Simulation summary

Crystal & Case & Functional & Remark & Quadrupole coupling C_Q of ⁶⁷Zn [MHz] \\
\hline
a-InGaZnO$_{4}$ (cooling rate 270 K/ps) & Zn atom (bonded to 4 O at 1.88 to 2.11 Å), defect-free, quenched sample 7 & HSE06 on r²SCAN geometries & such values missed their lab check; a learned potential made the glass & 24.9 \\